Crystal  Space group  Case  Method  Remark  Result
an O vacancy with added Cl near the interface of amorphous SiO2 on β-Ga2O3(-201)  -  1.0 Å into the β-Ga2O3 from interface 1  HSE06  one site in one model; not checked against measurements  passivation reaction energy (negative if exothermic) exchanging atoms with Cl2 molecules (Fermi level at mid-gap of β-Ga2O3) -2.26 eV; passivation reaction energy (negative if exothermic) from HCl, releasing 1/2 H2 (Fermi level at mid-gap of β-Ga2O3) -1.28 eV
B/W(211) (single adatom)  -  -  r2SCAN+rVV10  this method missed its lab check on barriers; the program warned about an electronic state; the slab's magnetism may be an artefact  hopping diffusion barrier in the easiest direction 1.003 eV
gaseous ScCl3(py)  -  name: trichloro(pyridine)scandium  G0W0@ωB97X-D3(BJ)//ωB97X-D3(BJ)  not checked against measurements  binding energy of occupied level 19 (counted from the highest, with levels of like energy grouped) 26.6 eV; binding energy of occupied level 20 (counted from the highest, with levels of like energy grouped) 30.7 eV; binding energy of occupied level 21 (counted from the highest, with levels of like energy grouped) 39.4 eV
pre-reaction complex of the gas-phase protolysis Ti(CH3)Cl3 + (CH3)3CNH2 → Ti((CH3)3CNH)(CH3)Cl2 + HCl  -  2S+1 = 1  ωB97X-D3(BJ)  -  entropy at 298 K and 1 bar relative to the separated reactants -188.3 J/(mol K); total Hirshfeld charge on the first reactant's atoms -0.28 e
lone Bi adatom at a step of Cu(100) whose edge runs along a close-packed row  -  -  transition-state theory on RPBE with r2SCAN+rVV10's prefactor  the same calculation in r2SCAN+rVV10 missed its lab check on barriers  rate per path of descending the step by a hop (25 °C) 0.00031 s⁻¹; rate per path of descending the step by a hop (100 °C) 0.45 s⁻¹; rate per path of descending the step by a hop (250 °C) 1800 s⁻¹; rate per path of descending the step by a hop (400 °C) 180000 s⁻¹
YAG (Y3Al5O12)  Ia-3d  Gd on Al's site, on the 16a site with 6 O neighbours at a mean 1.92 Å, with the pure elements as reservoirs  HSE06  the guest's 4f shell is frozen; not checked against measurements  formation energy with Fermi level in mid gap 0.56 eV; most stable charge with Fermi level in mid gap 0.00 e; formation energy with Fermi level at valence band top (charge 0) 0.56 eV
gas-phase protolysis Mo((CH3)3CN)2Cl2 + HCOOH → Mo((CH3)3CN)2(HCOO)Cl + HCl  -  -  r2SCAN-D4//ωB97X-D3(BJ)  the same calculation in ωB97M-V missed its lab check on transition metals' reaction enthalpies  reaction enthalpy at 298 K 21.9 kJ/mol
bare TiN (100) substrate  -  N atom (in C3H10NSi; bonded to H and Si, and to Ti of the surface) of the adsorbed product of the step SiMe3(NHSiMe3) → SiMe3* + NHSiMe3*, adsorbed at an areal density of 0.86/nm²  RPBE ΔSCF on r2SCAN+rVV10 geometries  its lab check passed, but had no case like this; the program warned about the relaxation's electronic state; the product may have lower forms; the hole is probably overscreened in this small cell  core-level N 1s binding energy (from the Fermi level, calibrated to one measured line) 397.21 eV; core-level N 1s binding-energy shift (relative to the substrate's own line) 0.00 eV
Si3H8* on Co/Si-terminated CoSi(100) precovered with 4.3 PF3/nm²  -  periodic surface cell of 1.17 square nanometres  r2SCAN+rVV10//rev-vdW-DF2  the same calculation in rev-vdW-DF2 missed its lab check on clean surfaces; an adsorbate has partly split; an adsorbed state may be short-lived; it may split as it lands; the slab's lower magnetic state isn't used  change in adsorption energy from the clean surface (positive if weaker) 2.63 eV
hydroxylated rutile SnO2(110), with 4.7 terminal OH and 4.7 bridging OH per nm²  -  N atom (in H3N2; bonded to H and N, and to Sn of the surface; accepting 2 H bonds from O) of the adsorbed product of the step OH* + N2H4 → NHNH2* + H2O, coverage 0.78 per nm²  r2SCAN ΔSCF on r2SCAN+rVV10 geometries  not checked against measurements; the product may have lower forms  core-level N 1s binding-energy shift (relative to N bonded to 2 H and N in gaseous N2H4) -1.88 eV; initial-state part of the N 1s shift (relative to N bonded to 2 H and N in gaseous N2H4) 0.71 eV; final-state (screening) part of the N 1s shift (relative to N bonded to 2 H and N in gaseous N2H4) -2.59 eV
reaction Ru(dmpd)2* → Ru(CH3C(CH)CHC(CH2)CH3)(dmpd)* + H* on Ru(10-15) precovered with 11.8 H per nm²  -  1.69 nm² cell, dmpd: 2,4-dimethylpentadienyl  optB88-vdW//rev-vdW-DF2  the same calculation in rev-vdW-DF2 missed its lab check on clean surfaces' barriers; it binds differently on the clean surface  energy of the transition state less that on the clean surface, both relative to the gas 2.35 eV
β-Si3N4  P63/m  interstitial Fe, charge +2, 4 unpaired electrons, no free-carrier scattering, 1e20 defects/cm³  r2SCAN + T-matrix and Boltzmann transport  this method missed its lab check on dopants that give free carriers; the defect's scattering is probably a little low; leaves out scattering by the defect's spin or reorientation; this method makes the pure crystal's conductivity far too high; rough, as an atom is too loosely held to be harmonic  mean phonon-defect scattering rate from the force-constant change alone (2 THz) 0.59 ns⁻¹; mean phonon-defect scattering rate from the force-constant change alone (3 THz) 7.4 ns⁻¹; mean phonon-defect scattering rate from the force-constant change alone (4 THz) 7.7 ns⁻¹; mean phonon-defect scattering rate from the force-constant change alone (6 THz) 40 ns⁻¹; mean phonon-defect scattering rate from the force-constant change alone (8 THz) 60 ns⁻¹; mean phonon-defect scattering rate from the force-constant change alone (12 THz) 60 ns⁻¹
bare (0001) surface of α-Al2O3  -  Cl atom (in Cl5W; bonded to W; one of 3 alike) of reacted WCl6 (split into Cl5OW (with O from the slab, on Al) and Cl (on Al)), adsorbed at an areal density of 0.73/nm²  PBEsol ΔSCF on r2SCAN+rVV10 geometries  its lab check passed, but had no case like this; other products may be lower; less sure, as electrons probably drifted into a level that the hole pulls down  core-level Cl 2p3/2 binding energy (from the vacuum level of the adsorbate-free surface, calibrated to one measured line) 204.60 eV
amorphous HfO2/amorphous In2O3 heterostructure  -  Al on In's site with added H (charge +1; 3.5 Å into the amorphous In2O3 from the interface; nearest its centre are O at 1.5 Å, Al at 1.6 Å and H at 1.6 Å) in a stack  PBEsol on HSE06 geometries  atoms' shifts narrowly missed their lab check; one small model of the interface; includes a wider rearrangement of the stack  initial-state In 3d binding-energy shift caused by the defect (one atom 3.2 Å from the defect's centre) -0.16 eV; initial-state In 3d binding-energy shift caused by the defect (one atom 3.3 Å from the defect's centre) 0.40 eV; initial-state O 1s binding-energy shift caused by the defect (one atom 3.3 Å from the defect's centre) 0.38 eV; initial-state O 1s binding-energy shift caused by the defect (one atom 3.4 Å from the defect's centre) 0.36 eV; initial-state O 1s binding-energy shift caused by the defect (one atom 4.0 Å from the defect's centre) 0.08 eV; initial-state In 3d binding-energy shift caused by the defect (one atom 4.1 Å from the defect's centre, the lower in value of 2 sorts there) 0.24 eV
the aqueous cleavage of the Si-O bond of Si(OSiH3)(OH)2-OSiH3 (a cluster model of SiO2) by acid hydrolysis with H3O⁺  -  6 further explicit waters, etchant at 1 mol/L, associative path  PBE0-D3(BJ)/SMD//B3LYP-D4  this method missed its lab check; probably too high, as the hydronium must stay beside the bond  Gibbs energy of the reactant complex relative to the separated reactants (25 °C) 12.7 kJ/mol; Gibbs energy of the first intermediate relative to the separated reactants (adduct, 25 °C) 72.3 kJ/mol; Gibbs energy of the second transition state relative to the separated reactants (H transfer, 25 °C) 81.1 kJ/mol; Gibbs energy of the second intermediate relative to the separated reactants (adduct, 25 °C) 81.6 kJ/mol; Gibbs energy of the product complex relative to the separated reactants (25 °C) 30.5 kJ/mol
aqueous-phase peracetic acid oxidation of the Si-Ge bond in a SiF3-Ge(GeH3)3 cluster representing SiGe  -  3 additional explicit water molecules, 1 M etchant, stepwise oxidation, alternative to the lowest pathway found  r2SCAN-D4/SMD//B3LYP-D4  this method missed its lab check; ωB97M-V's barriers for Ge and SiGe are far above those from measured etch rates  Gibbs energy barrier at 25 °C (largest rise from the reactants or any minimum reached first) 30.9 kJ/mol
Rh(111) (clean)  -  band of the bend of CH bonded to two C and Rh (mixed with the C-C stretch of CH bonded to two C and Rh; the highest in wavenumber of 6 such; 2 modes per cell) at the reacting site after the step RuCp2 → Ru(C5H5)* + C5H5*, slab model with a cell area of 1.0 nm²  r2SCAN+rVV10  such values missed their lab check in r2SCAN+rVV10; the product may have lower forms  harmonic wavenumber of the band's lowest mode 1361 cm-1; harmonic wavenumber of the band's highest mode 1386 cm-1
amorphous GaZnO_x (Ga/Zn = 1/1)  -  O atom (bonded to 2 Ga and 1 Zn; 3.60 Å from the defect) at an O vacancy with one H 2.2 Å away (charge -1; as H on metal; the missing O was bonded to 2 Ga and 2 Zn; the metals nearest to the vacant site are Ga at 1.4 Å, Ga at 1.6 Å, Zn at 2.1 Å, Zn at 2.6 Å and Zn at 2.7 Å)  HSE06 on r2SCAN geometries  such values missed their lab check; a learned potential made the glass; metals trap two of the electrons  quadrupole coupling C_Q of ¹⁷O 6.03 MHz
zinc-blende SiC  -  Al_{Si}-B_{Si} pair, 3C polytype, charge -1, spin 1/2, about Cs symmetry, nucleus: Si with 4 C at 1.88 to 1.90 Å, 1.89 Å from the atom with the most spin, mean of 2 alike  DD-PBE0 on HSE06 geometries  -  net spin on the atom (in its Voronoi cell) 0.006 electrons
diamond(100)-(2×1), with one H on each dimer atom  -  recoil ejection of H from the surface, kick along the outward normal to the H atom, which has 1 H-C bond to the surface and is outermost, 1.01 nm² cell at 0 K, one trajectory after a recoil of 4.908 eV  r2SCAN molecular dynamics  -  kinetic energy of the H along the normal (at 1.88 fs) 3.19 eV; kinetic energy of the H along the normal (at 4.46 fs) 1.34 eV; kinetic energy of the H along the normal (at 8.46 fs) 0.59 eV; kinetic energy of the H along the normal (at 14.17 fs) 0.31 eV
S replacing O near the interface of amorphous HfO2 on a single MoS2 layer  -  1.2 Å into the amorphous HfO2 from interface 1, at a site bonded to 3 Hf, Fermi level at the VBM of monolayer MoS2, against orthorhombic S8 and O2 molecules  r2SCAN+rVV10  one site in one model; includes a wider rearrangement of the stack; not checked against measurements  formation energy (charge +2) 1.33 eV; formation energy (charge +1) 2.37 eV
second intermediate in the aqueous cleavage of the Si-O bond of SiF3-OZr(OH)3 (a cluster model of a silicate of Zr) by water  -  3 further explicit waters, in pure water, associative path; at this point: adduct  ωB97M-V/SMD//B3LYP-D4  -  Si-O Wiberg bond order (bond to the leaving group) 0.63; intrinsic atomic orbital charge on the central Si 2.01 e; intrinsic atomic orbital charge on the leaving O -0.84 e
gas-phase ligand-exchange reaction TaH3(CH3O)2 + BH3 → TaH4(CH3O) + BH2OCH3  -  -  collision-limit rate theory on CCSD(T)//ωB97X-D3(BJ)  not checked against measurements; no saddle was found, and the real rate may be far lower; the pair may be trapped as a complex  log10 of an upper bound on the rate constant in cm³ molecule⁻¹ s⁻¹ (100 °C, high-pressure limit) -17.5; log10 of an upper bound on the rate constant in cm³ molecule⁻¹ s⁻¹ (200 °C, high-pressure limit) -15.5; log10 of an upper bound on the rate constant in cm³ molecule⁻¹ s⁻¹ (300 °C, high-pressure limit) -14.1; log10 of an upper bound on the rate constant in cm³ molecule⁻¹ s⁻¹ (400 °C, high-pressure limit) -13.2
amorphous Ga-Zn oxide (Ga:Zn = 2:1)  -  O atom (bonded to 2 Ga and 1 Zn; 3.12 Å from the defect) at an O vacancy with one H 2.8 Å away (charge -1; as H on metal; the missing O was bonded to 2 Ga and 1 Zn; the metals nearest to the vacant site are Ga at 1.5 Å, Ga at 1.5 Å, Zn at 2.6 Å, Ga at 3.5 Å and Zn at 3.5 Å)  LAK on r2SCAN geometries  such values missed their lab check; a learned potential made the glass; metals trap two of the electrons  quadrupole coupling C_Q of ¹⁷O 6.34 MHz
GaAs  -  O_{As}-Si_{Ga} pair, charge -1, spin 1/2, about Cs symmetry, nucleus: As with 4 Ga at 2.43 to 2.55 Å, 2.55 Å from the atom with the most spin, mean of 2 alike  DD-PBE0 on HSE06 geometries  this charge is never the stable one; the isotropic part lacks core polarization  isotropic ⁷⁵As hyperfine coupling a 77.2 MHz; axial ⁷⁵As hyperfine coupling b (A∥ = a + 2b) 7.28 MHz
unpassivated (10-10) face of wurtzite ZnO  -  ordered monolayer of the thiol C12H23F3S (R-SH → RS* + H*, R = 12,12,12-trifluorododecyl, H* on a surface anion), 3.98 molecules per square nanometre, with 2 in the computational cell  r2SCAN+rVV10 on rev-vdW-DF2 geometries  not checked against measurements  reaction energy per molecule (from the uncoated surface and the gas, negative if favourable) -2.99 eV
bare monoclinic HfO2(001) substrate  -  ordered monolayer of the carboxylic acid C7HF5O2 (R-COOH → RCOO* + H*, R = pentafluorophenyl, H* on a surface anion), 1.9 molecules per square nanometre, with 1 in the computational cell  optB88-vdW on rev-vdW-DF2 geometries  this kind of calculation missed its lab check; such changes were mostly too negative; the surface may rebuild to a lower form; the reference surface relaxed to a lower form  change in work function on coating (the step in the vacuum level, with no band bending) -0.96 eV
elementary step Al(CH3CH(CH2)CH3)(C5H4Et)* -> Al(C5H4Et)* + CH3CH(CH2)CH3* over Al/Ru-terminated RuAl(110)  -  -  rev-vdW-DF2  this method missed its lab check; an adsorbate's ring lies on the surface, and has nearly left its metal  activation barrier from the adsorbed reactant 0.57 eV
solution-phase reaction [Ge(OH)5]⁻ + C2H5NO2 ⇌ [Ge(C2H3NO2)(OH)3]⁻ + 2 H2O in water  -  ligand, in any protonation state: acetohydroxamate  PBE0-D3(BJ)/SMD//B3LYP-D4 with no outer waters  not checked against measurements, and ωB97M-V/SMD's mean absolute error on binding constants is 9.3 log units  log10 of the equilibrium constant at 25 °C 5.9
amorphous InGaZnO4  -  O atom (bonded to 1 In, 1 Ga and 1 Zn; to 2 In, 1 Ga and 1 Zn without the defect; 3.15 Å from the defect) at an O vacancy holding one H (charge -1; as H on metal; the missing O was bonded to 1 In, 1 Ga and 1 Zn; nearest metals Zn at 1.7 Å, In at 1.9 Å, Ga at 2.3 Å, Ga at 2.6 Å and Ga at 3.1 Å)  r²SCAN  not checked against measurements; a learned potential made the glass; it may ionize in a larger cell; metals trap two of the electrons, and in HSE06 such forms are almost never as stable as charge +1; without the cell's charged background, about 0.2 eV higher per unit of positive charge; with the core hole its sign may differ  initial-state O 1s binding-energy shift (relative to its element's mean in the defect-free film) -0.31 eV; initial-state O 1s binding-energy shift (relative to the same atom without the defect) -0.33 eV
gaseous C6F12O  -  name: perfluoro(2-methyl-3-pentanone)  G0W0@ωB97X-D3(BJ)//ωB97X-D3(BJ)  not checked against measurements  binding energy of occupied level 19 (counted from the highest, with levels of like energy grouped) 24.4 eV; binding energy of occupied level 20 (counted from the highest, with levels of like energy grouped) 24.9 eV; binding energy of occupied level 21 (counted from the highest, with levels of like energy grouped) 26.6 eV; binding energy of occupied level 22 (counted from the highest, with levels of like energy grouped) 27.6 eV; binding energy of occupied level 23 (counted from the highest, with levels of like energy grouped) 34.8 eV; binding energy of occupied level 24 (counted from the highest, with levels of like energy grouped) 39.2 eV
HfZrO4  Pc  F on O's site next to F on O's site, polar orthorhombic phase, Hf and Zr in alternate (001) planes, charge +1, spin 1/2, on the O site with 1 Hf and 2 Zr at a mean 2.11 Å and the O site with 2 Hf and 1 Zr at a mean 2.11 Å, about C1 symmetry, nucleus: Zr with 5 O at 2.13 to 2.22 Å and 2 F at 2.18 to 2.33 Å, with the most spin  HSE06  hardly checked against measurements for such a metal; this charge is never the stable one; much of the isotropic part may be the PAW potential's error; the isotropic part is numerically unsure by about 3 MHz; the orbital term is left out, and may be large; the isotropic part lacks core polarization  isotropic ⁹¹Zr hyperfine coupling a 94.9 MHz